A Ti–Ga defect pair (Ti<sub>Zr</sub>–Ga<sub>Zr</sub>) in monoclinic zirconium oxide was studied in PBE0, where its (0/−1) charge transition level above the VBM equals 1.22 eV, its (−1/−2) charge transition level above the VBM equals 4.33 eV and its (−2/−3) charge transition level above the VBM equals 5.57 eV.
A vacancy–In defect pair (V<sub>O</sub>–In<sub>Sn</sub>) in rutile stannic oxide was studied in HSE06 (remark: at or just beyond a band edge in HSE06), where its (+1/−1) charge transition level above the VBM equals 2.84 eV and its (+1/−1) charge transition level below the CBM equals 0.00 eV.
An interstitial H atom in strontium calcium phosphide (SrCa<sub>4</sub>P<sub>8</sub>) (space group C2/m) was studied in r2SCAN with HSE06 band edges (remark: further charges may be stable), where its (+1/−1) charge transition level above the VBM equals 1.36 eV and its (+1/−1) charge transition level below the CBM equals 0.51 eV.
Sr vacancy in SrCa(CO3)2 (space group Pmc21) was studied in r2SCAN with HSE06 band edges (remark: further charges may be stable), where its (−1/−2) charge transition level above the VBM equals 2.46 eV and its (−1/−2) charge transition level below the CBM equals 4.32 eV.
A substitutional Cl impurity at the O site in low clinoenstatite magnesium metasilicate (4e (0.13, 0.02, 0.74)) was studied in HSE06 (remark: further charges may be stable), where its (+1/−1) charge transition level above the VBM equals 5.38 eV and its (+1/−1) charge transition level below the CBM equals 1.35 eV.
A N–Li defect pair (N<sub>O</sub>–Li<sub>Ga</sub>) in beta-gallia was studied in PBE0, where its (+3/+2) charge transition level above the VBM equals 2.24 eV, its (+2/+1) charge transition level above the VBM equals 2.40 eV, its (+1/0) charge transition level above the VBM equals 2.66 eV, its (0/−2) charge transition level above the VBM equals 2.97 eV and its (−2/−3) charge transition level above the VBM equals 4.19 eV.
A substitutional P impurity at the O site in B-tantalum(V) oxide (8f (0.11, 0.45, 0.97)) was studied in HSE06 (remark: further charges may be stable), where its (+3/−1) charge transition level above the VBM equals 3.77 eV and its (+3/−1) charge transition level below the CBM equals 0.93 eV.
A substitutional Li impurity at the Hg site in HgIn<sub>4</sub>As<sub>4</sub>Se (space group R3m) was studied in HSE06, where its (0/−1) charge transition level above the VBM equals 0.03 eV and its (0/−1) charge transition level below the CBM equals 0.27 eV.
Within r2SCAN with HSE06 band edges, interstitial H in delafossite CuScO2 (space group R-3m) is found to have a (+1/0) charge transition level above the VBM of 1.25 eV, a (+1/0) charge transition level below the CBM of 2.35 eV, a (0/−1) charge transition level above the VBM of 2.13 eV and a (0/−1) charge transition level below the CBM of 1.47 eV.
Within PBE0, a S–Mg defect pair (S<sub>O</sub>–Mg<sub>Hf</sub>) in monoclinic hafnium dioxide (space group P2<sub>1</sub>/c) is found to have a (+2/0) charge transition level above the VBM of 2.92 eV and a (0/−2) charge transition level above the VBM of 2.98 eV.
Within r2SCAN with HSE06 band edges, a substitutional Ti impurity at the Nb site in m-lanthanum niobate is found to have a (+2/+1) charge transition level above the VBM of 0.90 eV and a (+2/+1) charge transition level below the CBM of 4.47 eV.
Within HSE06, a vacancy–Re defect pair (V<sub>S</sub>–Re<sub>Mo</sub>) in 2H-molybdenum(IV) sulfide (space group P6<sub>3</sub>/mmc) is found to have a (+1/0) charge transition level above the VBM of 0.12 eV, a (+1/0) charge transition level below the CBM of 1.31 eV, a (0/−1) charge transition level above the VBM of 0.79 eV and a (0/−1) charge transition level below the CBM of 0.65 eV.
A substitutional P impurity at the S site in β-germanium(IV) sulfide (4e (0.07, 0.17, 0.6)) was studied in r2SCAN+rVV10 with HSE06 band edges, where its (+1/0) charge transition level above the VBM equals 1.32 eV, its (+1/0) charge transition level below the CBM equals 2.14 eV, its (0/−1) charge transition level above the VBM equals 1.94 eV and its (0/−1) charge transition level below the CBM equals 1.53 eV.
Within HSE06, antisite Te on the Cd sublattice in ordered CdTe<sub>0.25</sub>Se<sub>0.75</sub> (space group Pmm2) (1a (0, 0, 0)) is found to have a (+2/+1) charge transition level above the VBM of 0.33 eV, a (+2/+1) charge transition level below the CBM of 0.95 eV, a (+1/0) charge transition level above the VBM of 0.60 eV and a (+1/0) charge transition level below the CBM of 0.68 eV.
A substitutional K impurity at the Ba site in Ruddlesden-Popper Ba<sub>2</sub>ZrO<sub>4</sub> (space group I4/mmm) was studied in r2SCAN with HSE06 band edges, where its (0/−1) charge transition level above the VBM equals 0.84 eV and its (0/−1) charge transition level below the CBM equals 3.76 eV.
The Ca vacancy in Ca<sub>4</sub>Al<sub>2</sub>Si<sub>2</sub>O<sub>11</sub> (space group C2) (2a (0, 0, 0)) was studied in HSE06, where its (0/−1) charge transition level above the VBM equals 0.54 eV, its (0/−1) charge transition level below the CBM equals 6.03 eV, its (−1/−2) charge transition level above the VBM equals 1.15 eV and its (−1/−2) charge transition level below the CBM equals 5.42 eV.
The O vacancy in cesium sodium titanium oxide (CsNaTiO<sub>3</sub>) (space group Cmcm) (8e (0.29, 0, 0)) was studied in DD-RSH-CAM (remark: further charges may be stable), where its (+2/+1) charge transition level above the VBM equals 4.55 eV, its (+2/+1) charge transition level below the CBM equals 2.64 eV, its (+1/0) charge transition level above the VBM equals 4.98 eV and its (+1/0) charge transition level below the CBM equals 2.22 eV.
La on Sc's site in BaLa2Sc2O7 (space group P42/mnm) was studied in r2SCAN with HSE06 band edges, where its (+1/0) charge transition level above the VBM equals 0.75 eV and its (+1/0) charge transition level below the CBM equals 4.58 eV.
Within HSE06, a substitutional Si impurity at the Ga site in gallium aluminum phosphide (GaAl<sub>2</sub>P<sub>3</sub>) (space group Cc) is found to have a (+1/0) charge transition level above the VBM of 2.24 eV and a (+1/0) charge transition level below the CBM of 0.05 eV.
Cr on Sc's site in ScAlO3 perovskite (space group Pnma) was studied in HSE06, where its (−1/−2) charge transition level above the VBM equals 6.35 eV and its (−1/−2) charge transition level below the CBM equals 0.22 eV.
O vacancy in Cd2BeO3 (space group Cmc21) (site 4a at 0 0.41 0.16) was studied in r2SCAN with HSE06 band edges (remark: further charges may be stable), where its (+2/+1) charge transition level above the VBM equals 1.79 eV, its (+2/+1) charge transition level below the CBM equals 0.36 eV, its (+1/0) charge transition level above the VBM equals 1.93 eV and its (+1/0) charge transition level below the CBM equals 0.22 eV.
Antisite Bi on the P sublattice in Ca<sub>6</sub>Bi<sub>2</sub>AsP (space group P2<sub>1</sub>/c) was studied in HSE06 (remark: further charges may be stable), where its (+2/0) charge transition level above the VBM equals 0.08 eV and its (+2/0) charge transition level below the CBM equals 1.29 eV.
N on O's site in CdGaON (space group Pca21) was studied in HSE06, where its (0/−1) charge transition level above the VBM equals 0.90 eV and its (0/−1) charge transition level below the CBM equals 0.76 eV.
Within r2SCAN+rVV10 with HSE06 band edges, a substitutional F impurity at the Te site in BiSb<sub>7</sub>Te<sub>12</sub> (space group C2/m) (8j, frac. coords. 0.03 0.38 0.35) is found to have a (+1/−1) charge transition level above the VBM of 0.37 eV and a (+1/−1) charge transition level below the CBM of 0.11 eV.
A substitutional N impurity at the S site in rubidium copper titanium sulfide (Rb<sub>2</sub>Cu<sub>2</sub>TiS<sub>4</sub>) (space group P4<sub>2</sub>/mcm) was studied in r2SCAN with HSE06 band edges, where its (+1/0) charge transition level above the VBM equals 0.36 eV, its (+1/0) charge transition level below the CBM equals 2.28 eV, its (0/−1) charge transition level above the VBM equals 1.23 eV and its (0/−1) charge transition level below the CBM equals 1.41 eV.
Interstitial O in zinc rhodium oxide (space group Fd-3m) was studied in DD-RSH-CAM (remark: further charges may be stable), where its (0/−1) charge transition level above the VBM equals 3.04 eV, its (0/−1) charge transition level below the CBM equals 0.65 eV, its (−1/−2) charge transition level above the VBM equals 3.64 eV and its (−1/−2) charge transition level below the CBM equals 0.05 eV.
Within HSE06, a substitutional vanadium impurity at the Ga site in barium neodymium gallium oxide (BaNdGaO<sub>4</sub>) (space group P2<sub>1</sub>2<sub>1</sub>2<sub>1</sub>) (remark: 4f levels left out) is found to have a (+2/+1) charge transition level above the VBM of 2.37 eV, a (+2/+1) charge transition level below the CBM of 3.11 eV, a (+1/0) charge transition level above the VBM of 3.36 eV, a (+1/0) charge transition level below the CBM of 2.11 eV, a (0/−2) charge transition level above the VBM of 4.62 eV and a (0/−2) charge transition level below the CBM of 0.86 eV.
A substitutional O impurity at the Sb site in strontium magnesium antimonide (SrMg<sub>2</sub>Sb<sub>2</sub>) (space group P-3m1) was studied in HSE06, where its (+1/0) charge transition level above the VBM equals 1.00 eV, its (+1/0) charge transition level below the CBM equals 0.50 eV, its (0/−1) charge transition level above the VBM equals 1.38 eV and its (0/−1) charge transition level below the CBM equals 0.12 eV.
Bi vacancy in BaMg5Bi4 (space group P-3m1) (site 2d at 1/3 2/3 0.4) was studied in r2SCAN+rVV10 with HSE06 band edges, where its (+1/0) charge transition level above the VBM equals 0.52 eV and its (+1/0) charge transition level below the CBM equals 0.07 eV.
A substitutional F impurity at the S site in yttrium thiophosphate (space group I4<sub>1</sub>/acd) (Wyckoff position 32g (0.09, 0.11, 0.0)) was studied in r2SCAN with HSE06 band edges, where its (+1/−1) charge transition level above the VBM equals 1.74 eV and its (+1/−1) charge transition level below the CBM equals 1.46 eV.
Within r2SCAN with HSE06 band edges, the Zn vacancy in calcium zinc oxysulfide (space group P6<sub>3</sub>mc) is found to have a (+4/+3) charge transition level above the VBM of 0.07 eV, a (+4/+3) charge transition level below the CBM of 3.97 eV, a (+3/+2) charge transition level above the VBM of 0.30 eV, a (+3/+2) charge transition level below the CBM of 3.74 eV, a (+2/0) charge transition level above the VBM of 0.78 eV and a (+2/0) charge transition level below the CBM of 3.27 eV.
Si on Ga's site in ScGa3N4 (space group Cm) (site 2a at 0.5 0 0.49) was studied in DD-RSH-CAM, where its (+1/0) charge transition level above the VBM equals 3.72 eV and its (+1/0) charge transition level below the CBM equals 0.03 eV.